Simulation summary

NbEuNaKO5 (P4/nmm); HSE06; calculated electronic band gap 3.53 eV
BeCe2S4 (P21/m); r2SCAN shifted to the HSE06 gap; calculated optical absorption onset relative to E_g 0.42 eV; photon energy at which the direct absorption coefficient reaches 10 μm⁻¹ 3.97 eV; absorption coefficient at 589 nm from direct transitions 2.6 per μm; theoretical maximum power conversion efficiency of a 0.5 μm thick solar cell from direct absorption 17.0 %